When Ag2SnSTeSe in No. 9 is calculated with TPSS (remark: doubtful: it includes the strain energy of another functional's geometry), the E_mix (ref. Ag2SnSSe2 and Ag2SnSTe2, both Cmc21) is 1.479 meV per atom.